First-principles data

The reaction C-H* + RuO4 → C-(RuO4·H)* at a full inhibitor layer of (dimethylamino)dimethyl(octyl)silane (bound by SiMe2(nOct)(NMe2) + H* → SiC10H23* + C2H7N; 0.7 per nm²) on methylated amorphous SiO₂ with 2.8 × 10¹⁴ Si-CH₃/cm² and 1.4 × 10¹⁴ OH/cm² (SiOCH model) (1.45 nm² cell) was studied in optB88-vdW//r2SCAN+rVV10 (remark: not checked against measurements; an unconfirmed saddle; one patch of a glass that a learned potential made; the slab may have a lower form), where its ETS − E(separated reactants) equals 0.71 eV, its reaction barrier from the adsorbed state equals 1.22 eV and its TS energy on the inhibited surface relative to that on the uninhibited surface, each at its best site equals 0.02 eV.
The reaction Hf(MeCp)2Me(OMe) → Hf(MeCp)2(OMe)* + Me* (Hf(MeCp)2Me(OMe) = methoxo(methyl)bis(methylcyclopentadienyl)hafnium) at a full inhibitor layer of 3-hexyne (bound by hexyne → C6H9* + ½ H2; 3.4 per nm²), less one molecule per cell, on bare tungsten(110) (1.48 nm² cell) was studied in r2SCAN+rVV10 (remark: not checked against measurements; from a constrained structure, not a true saddle), where its ETS − E(separated reactants) equals 1.27 eV, its reaction barrier from the adsorbed state equals 2.24 eV and its TS energy on the inhibited surface relative to that on the uninhibited surface, each at its best site equals 4.35 eV.
Within optB88-vdW//r2SCAN+rVV10, the reaction [C6H4N3]* + HfCp(NMe2)3 → NMe2* + [C6H4N3]Hf(C5H5)(NMe2)2 (HfCp(NMe2)3 = (cyclopentadienyl)tris(dimethylamido)hafnium) at a full inhibitor layer of benzotriazole (bound by benzotriazole + NH2* → C6H4N3* + NH3; 3.4 per nm²) on non-crystalline Si₃N₄ with 4.3 surface NH₂ and 4.3 surface NH per square nanometer (1.16 nm² cell) (remark: not checked against measurements; from a constrained structure, not a true saddle; its edge-sharing tetrahedra may be unusually reactive; one patch of a glass that a learned potential made; the slab has a lower form) is found to have an ETS − E(separated reactants) of 3.98 eV and a reaction barrier from the adsorbed state of 4.98 eV.